Calculations on a thin (010)-oriented layer of copper germanium telluride (thickness: approx. 13 Å) with HSE06 hybrid DFT (remark: doubtful: this k-mesh is coarse for a metal) yield a work function φ of 4.8 eV. Calculations on the (001) face of plutonium monoantimonide (Fm-3m) (thickness t = 6.2 Å) with PBEsol+SOC yield a work function φ of 4.4 eV. Calculations on a thin (110)-oriented layer of ScSbSe (≈11-Å-thick layer, indices in the ordered crystal's lattice basis) with r2SCAN meta-GGA yield a work function φ of 3.7 eV. Calculations on the (010) face of In2AlSb3 (Cm) (thickness t = 5.8 Å) with HSE12s+SOC yield a work function φ of 4.4 eV. Calculations on the (100) face of W7Mo5 (C2/m) (thickness t = 6.7 Å) with DFT (PBEsol) yield a work function φ of 4.8 eV. Calculations on the (110) face of Ta5W4Al (P4/mmm) (thickness t = 9.2 Å) with r2SCAN meta-GGA yield a work function φ of 4.9 eV. With r2SCAN meta-GGA, we obtain for the (101) face of Cr8Rh (I4/mmm) (thickness t = 10.8 Å) a work function φ of 4.0 eV. With DFT (PBEsol), we obtain for the (110) face of Cr4Rh4Ni5 (I4/m) (thickness t = 13.0 Å) (remark: doubtful) a work function φ of 4.5 eV. With r2SCAN+D3(BJ)-ATM, we obtain for the (11-20) face of MgLaSc2Pd4 (R-3m) (thickness t = 9.1 Å) a work function φ of 3.5 eV. Calculations on the (010) face of zirconium monogermanide (Cmcm) (thickness t = 5.0 Å) with HSEsol+SOC (remark: doubtful) yield a work function φ of 3.5 eV. Calculations on the (100) face of LaRu2GeN (Cmcm) (thickness t = 3.9 Å) with HSE06 hybrid DFT yield a work function φ of 3.9 eV. With r2SCAN+SOC, we obtain for the (100) surface of Pt7SnSb2 (I4/mmm) (7.9 Å film) a work function φ of 4.7 eV. Calculations on the (110) face of CoNi4Al5 (C2/m) (thickness t = 7.6 Å) with r2SCAN meta-GGA yield a work function φ of 4.6 eV. Calculations on the (010) face of WSi2C3 (Imm2) (thickness t = 9.6 Å) with BLYP yield a work function φ of 5.0 eV. With DFT (PBEsol), we obtain for the (100) surface of ZrRhAg2 (I4/mmm) (7.6 Å film) a work function φ of 4.3 eV. Calculations on the (001) face of NiAu2 (C2/m) (thickness t = 13.4 Å) with DFT (PBEsol) yield a work function φ of 5.0 eV.